Calculated properties

PBEsol+D3 predicts that CaMgCu4Si2Se6Te2 (Cm) (remark: doubtful: it includes the strain energy of another functional's geometry) has a formation energy referenced to the Cm phases of MgCu2SiSe3Te and CaCu2SiSe3Te of 9.067 meV/atom.